When gaseous Ti(SiMe3)Cl3 (name: trichloro(trimethylsilyl)titanium) is calculated with ωB97M-V//ωB97X-D3(BJ), the root-mean-square radius of the orbital emptied by vertical ionization is 1.8 Å.

When aqueous Si-Sn scission with OH⁻ as the etching species (SiF3-SnH3 cluster for SiGeSn) (3 added explicit waters, c(etchant) = 1 mol/L, along the associative path) is calculated with LC-ωPBE-D3(BJ)/SMD//B3LYP-D4 (remark: this method missed its lab check; in ωB97M-V/SMD it lies below a neighboring minimum, so is no barrier from that side), the Gibbs energy of the fourth transition state relative to the separated reactants (H transfer, 25 °C) is -53.4 kJ/mol.

We ran scalar-relativistic Hartree-Fock on the Zn + Sb system (two neutral atoms in free space) (lowest-energy state found, with respect to the isolated atoms) (remark: not checked against measurements) and found that its interaction energy (1.3 Å apart) is 45.18 eV, its interaction energy (1.4 Å apart) is 30.13 eV, its interaction energy (1.5 Å apart) is 20.42 eV, its interaction energy (1.6 Å apart) is 14.00 eV, its interaction energy (1.8 Å apart) is 6.754 eV and its interaction energy (2 Å apart) is 3.413 eV.

We ran rev-vdW-DF2 on cyclo[CCH2CHCHCHCHCHCH] adsorbed on Si-terminated PtSi(011) (axes b < a < c) and found that its net Bader charge on the adsorbate is -1.18 e, its work function change on adsorption (one adsorbate per 1.58 nm²) is -0.45 eV and its highest harmonic wavenumber of the adsorbate is 3050 cm-1.

When filled skutterudite Ru4LaSb12 (r²SCAN geometry) is calculated with r2SCAN + SOC + Boltzmann transport with a constant mean free path (remark: the same calculation in r2SCAN missed its lab check), the ordinary weak-field Hall coefficient at 295 K (negative if electron-like) is 13.9 ×10⁻¹⁰ m³/C.

When the transition state for SiCl3(CH2CH2CH3) + Si(OH)2(OSiH3)2 → Si(OH)(OSiH3)2(OSiCl2(CH2CH2CH3)) + HCl in the gas phase (singlet path; second reactant: a molecular model of a geminal silanol; surface modeled: silica) is calculated with ωB97X-D3(BJ), the H-Cl distance (forming bond) is 1.76 Å and the H-Cl Mayer bond order (forming bond) is 0.33.

When the reaction 31 NiCp2(g) + 6 Si2Cl6(g) + 49 H2(g) → Ni31Si12(s) + 62 CpH(g) + 36 HCl(g) is calculated with optB88-vdW//rev-vdW-DF2 (remark: this method missed its lab check, putting depositions too far uphill), the electronic reaction energy is -19.40 eV, the reaction free energy with each gas at 1 bar (200 °C) is -27.92 eV, the reaction free energy with each gas at 1 bar (300 °C) is -30.55 eV and the reaction free energy with each gas at 1 bar (400 °C) is -32.90 eV.

We ran r2SCAN on migration of the Ge interstitial in ordered Hf0.5Zr0.5O2 (Pc) (an ordered alloy, path: the lowest for long-range travel along one line, charge 0) (remark: a rival form or path lies close; not checked against measurements) and found that its migration volume (positive if pressure raises the barrier) is 3.0 Å³, its slope of the migration barrier with tensile biaxial strain in the (001) plane is -27 meV/% and its slope of the migration barrier with tensile strain under uniaxial stress along [100] is 70 meV/%.

We ran r2SCAN with a full core hole on an O atom (neighbours Ga at 1.80 Å (which has 4 O), In at 2.13 Å (6 O), In at 2.14 Å (6 O)) in amorphous phase of In-Ga-Zn-O with 4:1:1 cation stoichiometry (no defects, quench #4, broadening = 1 eV, energy calibrated to expt. ZnO peak) (remark: such values missed their lab check; a learned potential made the glass) and found that its onset of the O K-edge absorption (where the cross-section reaches 0.25 Mb) is 532.07 eV, its centroid of the O K-edge absorption (over 528 to 548 eV) is 538.22 eV, its peak energy of the O K-edge absorption (1st of 2 peaks) is 533.9 eV and its peak energy of the O K-edge absorption (2nd of 2 peaks) is 537.5 eV.

When an unsupported (100) film with a thickness of 0.21 nm, made of AlCu3 (Pmmn) (axis convention: a shorter than b, number of atomic layers: 1) is calculated with RPBE on rescaled r2SCAN geometries (remark: not checked against measurements), the excess energy over the bulk crystal (0 K) is 0.701 eV/atom and the excess energy per nominal surface area (0 K) is 0.93 J/m².

When an interstitial O2 molecule in amorphous In-Ga-Zn oxide (In:Ga:Zn = 1:1:2) (at the edge of a void, where it stays an S = 1 O2 molecule at net charge 0, neither O attached to a metal, electron chemical potential at the CBM, O2 gas reservoir) is calculated with HSE06 (relaxed in HSE06) (remark: a learned potential made the glass; not checked against measurements, and a related check on crystals missed; without dispersion; one site in one model), the formation energy (charge 0) is 0.74 eV.

When the adsorbed product of the step Si-H* + SiHCl3 → Si-SiHCl2* + HCl on H-terminated Si(100)-(2×1) (one H per dimer atom) (surface coverage 0.85 nm⁻²) is calculated with r2SCAN on r2SCAN+rVV10 geometries (remark: the product may have lower forms), the shift of the vacuum level by the adsorbate (relative to the adsorbate-free surface) is 0.21 eV.

When the gas-phase reaction YCp2(tBu) → YCp2 + tBu is calculated with r2SCAN-D4//PBE0-D3(BJ) (remark: not checked against measurements), the bond dissociation enthalpy at 298 K is 215.9 kJ/mol.

We ran optB88-vdW//rev-vdW-DF2 on Pt3I8 (P4_12_12) (remark: not checked against measurements) and found that its harmonic enthalpy of formation at 298 K (from solid Pt and I2 gas at 1 bar) is -0.459 eV/atom.

When 3-atom Ag cluster on the Ag(111) surface (before reaction with the surface) is calculated with PBEsol (remark: the same calculation in r2SCAN+rVV10 missed its lab check), the energy of the heaped or upright form less the flat-lying form is 0.75 eV.

We ran HSE06 ΔSCF on r2SCAN geometries on a vacancy of In next to a vacancy of P in zinc-blende InP (F-43m) (charge -2, atom: In with 3 P at 2.61 to 2.67 Å and 1 In at 3.15 Å, 2.1 Å from the defect) (remark: such values missed their lab check, which had only other elements; one k-point can split like atoms by about 0.3 eV) and found that its core-level In 3d binding-energy shift (relative to the perfect crystal) is -0.42 eV.